Calculated properties

With transition-state theory on HSE06-D3(BJ)//r²SCAN+rVV10, we obtain for H2O adsorbed on a full inhibitor layer of trimethoxy(propyl)silane (bound by Si(nPr)(OMe)3 + H* → SiC5H13O2* + CH4O; 2.8 per nm²) on amorphous SiO2 surface with an OH density of 4.1 nm⁻² (in-plane cell area 1.45 nm²) (remark: r2SCAN+rVV10 missed its lab check on layers' densities and losses; one patch of a glass that a learned potential made; the slab has a lower form) a log10(k_des/s⁻¹) for molecular desorption at 150 °C of 12.8.
Calculations on H2 adsorbed on a full inhibitor layer of bis(dimethylamino)dimethylsilane (bound by SiMe2(NMe2)2 + H* → SiC4H12N* + C2H7N; 2.0 per nm²) on β-Si3N4(0001) with 6.0 × 10¹⁴ cm⁻² OH and 6.0 × 10¹⁴ cm⁻² NH (in-plane cell area 1.50 nm²) with transition-state theory on optB88-vdW//r²SCAN+rVV10 (remark: r2SCAN+rVV10 missed its lab check on layers' densities and losses; the slab has a lower form) yield a log10(k_des/s⁻¹) for molecular desorption at 150 °C of 11.2, a log10(k_des/s⁻¹) for molecular desorption at 250 °C of 11.2, a log10(k_des/s⁻¹) for molecular desorption at 350 °C of 11.1 and a log10(k_des/s⁻¹) for molecular desorption at 450 °C of 11.1.